First-principles data

compound; space group; theory; result
monoclinic PaLiI4; No. 12; r2SCAN+rVV10; "ΔE_hull 38 meV/atom; cohesive energy per atom 3.55 eV/atom; ρ 5.53 g/cm^3; ΔH_f (incl. SOC) -1.138 eV/atom"
rhombohedral Al6Ag; No. 166; r2SCAN; "Ag 4d orbital occupancy per atom 9.8; normalized first moment of the occupied Ag 4d projected density of states about E_F -5.81 eV; Al 3p orbital occupancy per atom 2.1; normalized first moment of the occupied Al 3p projected density of states about E_F -4.44 eV"
cubic GaIrRuHf; No. 216; r2SCAN; "rigidity modulus 116 GPa; Young's modulus E 299 GPa; transverse contraction ratio 0.29; ρ 14.7 g/cm^3; modulus of hydrostatic compression 232 GPa; universal anisotropic index 0.01"
ScZr4Zn; P4/mmm; r2SCAN; electronic density of states at the Fermi level N(E_F) 1.04 per eV per atom
orthorhombic Sc4GeCBi; No. 63; r2SCAN; total DOS at the Fermi energy calculated with SOC 0.69 per eV per atom
orthorhombic CoNa5O4; No. 61; r2SCAN+U; "NN Co–O separation 1.85 Å; NN Na–O separation 2.23 Å"
KSr2RuO5; Immm; r2SCAN; energy separation to the next valence band of the same spin 0.00 eV
orthorhombic BiLa3Se6; No. 36; r2SCAN + spin-orbit coupling; r²SCAN bandgap including SOC 1.35 eV
trigonal K2GeF6; -; r2SCAN; "m* of holes parallel to the (001) plane 12 mₑ; hole effective mass along the c axis 24 mₑ"
tetragonal Zn9Au4Ca; No. 140; r2SCAN; "optical absorption per unit volume of a small spherical particle in water between 400 and 700 nm 15 μm²/μm³; optical absorption per unit volume of a small spherical particle in water between 700 and 1350 nm 3.3 μm²/μm³"
monoclinic Pb4O8BP; No. 14; r2SCAN; "P 3p orbital occupancy per atom 1.1; band center ε_3p − E_VBM of occupied P states -5.16 eV; O 2p orbital occupancy per atom 5.0; band center ε_2p − E_VBM of occupied O states -2.86 eV"
monoclinic MgLi4TeO6; No. 5; r2SCAN + spin-orbit coupling; "valence-band spin splitting Δ_v 0.00 meV; SOC-induced conduction-band spin splitting 0.00 meV"